First-principles data

Within r²SCAN, tetragonal Ga₂ZnRh₄Mn (space group P4/mmm) is found to have a number of electrons in occupied 4s states per Ga atom of 1.2, an occupied Ga 4s band center relative to the Fermi level of -7.40 eV, a number of electrons in occupied 4p states per Ga atom of 2.3 and an occupied Ga 4p band center relative to the Fermi level of -3.95 eV.
orthorhombic InZnSb (space group Pnma) was studied in r2SCAN+rVV10, where its R(450 nm) equals 74 %, its R(550 nm) equals 73 %, its R(633 nm) equals 68 % and its R(650 nm) equals 68 %.
tetragonal Al₉Hf₂Sc (space group P4/mmm) was studied in r²SCAN, where its number of electrons in occupied 3d states per Sc atom equals 2.2, its occupied Sc 3d band center relative to the Fermi level equals -2.30 eV, its number of electrons in occupied 5d states per Hf atom equals 3.6, its occupied Hf 5d band center relative to the Fermi level equals -2.93 eV, its number of electrons in occupied 3p states per Al atom equals 2.1 and its occupied Al 3p band center relative to the Fermi level equals -4.10 eV.
Within r2SCAN+U shifted to the HSE06 gap, alpha-quartz-type FePO₄ is found to have a long-wavelength index of refraction of 1.71, an ion-clamped dielectric constant of 2.91, a refractive index at a wavelength of 589 nm of 1.75, a static electronic birefringence of 0.030, a Δn(589 nm) of 0.036 and a reciprocal dispersive power of 23. When FePO4 (phase not stated) is measured, the refractive index is 1.77 (at 589 nm, greatest principal value).
orthorhombic AlFe₂ (space group Cmcm) was studied in r²SCAN, where its first-neighbor distance r(Fe–Fe) equals 2.48 angstrom and its NN Fe–Al separation equals 2.53 angstrom.
rhombohedral Rh₂CoGeO₆ (space group R3) was studied in r2SCAN+U, where its number of electrons in occupied 4p states per Ge atom equals 0.9, its germanium 4p band centre (filled states only, valence band top at zero) equals -6.21 eV, its number of electrons in occupied 2p states per O atom equals 5.0 and its oxygen 2p band centre (filled states only, valence band top at zero) equals -4.51 eV.
Within r²SCAN, Ti2MnCoPt2Ga2 (space group P-4m2) is found to have a lightness in the CIE L*a*b* color space of 76, a CIELAB a* of -3, a CIELAB b* (+ yellow, − blue) of 0.00 and a chroma (C*_ab) of 3.
orthorhombic Zr₃S₄ (space group Cmmm) was studied in r²SCAN (remark: metallic, and in good metals electrons carry most of the heat), where its B/G ratio equals 2.03, its longitudinal speed of sound equals 5.93 km/s, its shear wave velocity equals 3.23 km/s, its v_m equals 3.61 km/s, its Debye characteristic temperature equals 398 K and its minimum lattice thermal conductivity equals 0.95 W/(m·K).
tetragonal In₄CuIr (space group P4/mmm) was studied in r²SCAN, where its elastic constant C11 equals 132 GPa, its elastic constant C12 equals 68.1 GPa, its elastic constant C13 equals 72.2 GPa, its elastic constant C33 equals 136 GPa, its elastic constant C44 equals 31.7 GPa and its elastic constant C66 equals 33.7 GPa.
triclinic C₁₈H₁₇BrOTi (space group P-1) was studied in r2SCAN+rVV10, where its energy above the convex hull equals 202 meV per atom, its cohesive energy equals 5.08 eV/atom and its crystallographic density D_x equals 1.69 g cm⁻³.
Within r2SCAN+rVV10, triclinic C₂₀H₁₄F₄O₄ (space group P-1) is found to have a NN C–H separation of 1.08 angstrom, a NN C–O separation of 1.22 angstrom, a first-neighbor distance r(C–C) of 1.35 angstrom and a NN C–F separation of 1.35 angstrom.
Within r²SCAN, tetragonal Tl₂Mg₂Ba (space group I4/mmm) is found to have a number of electrons in occupied 5p states per Ba atom of 6.0, an occupied Ba 5p band center relative to the Fermi level of -13.95 eV, a number of electrons in occupied 6s states per Tl atom of 1.6, an occupied Tl 6s band center relative to the Fermi level of -6.70 eV, a number of electrons in occupied 6p states per Tl atom of 3.2 and an occupied Tl 6p band center relative to the Fermi level of -1.50 eV.